DFT results

compound  symmetry  case  method  net magnetic moment of the vacancy supercell relative to the pristine supercell [Bohr magnetons]
SnGa$_{4}$In$_{2}$ZnN$_{8}$  P$\bar{4}$, No. 81  point defect V$_{\mathrm{N}}^{0}$  DFT (r2SCAN)  0.00
Zn$_{3}$NiMo$_{6}$N$_{2}$  P2$_{1}$, No. 4  point defect V$_{\mathrm{N}}^{0}$  DFT (r2SCAN)  0.00
WMoTe4  P-6m2  neutral Mo vacancy  r2SCAN+rVV10  4
InCd$_{2}$AsTe$_{2}$  Pmn2$_{1}$, No. 31  point defect V$_{\mathrm{Cd}}^{0}$  r2SCAN+rVV10  0.00
zinc tin phosphide  Cm, No. 8  point defect V$_{\mathrm{Zn}}^{0}$  DFT (r2SCAN)  0.00
KTl3Cr2V2Cl10F2  P1  neutral V vacancy  DFT (r2SCAN)  1
Ru$_{3}$Pb$_{3}$O$_{10}$  I$\bar{4}$m2, No. 119  point defect V$_{\mathrm{O}}^{0}$  DFT (r2SCAN)  0.29
K18Ni10Sn11O40  P1  neutral Sn vacancy  r2SCAN+U  0.00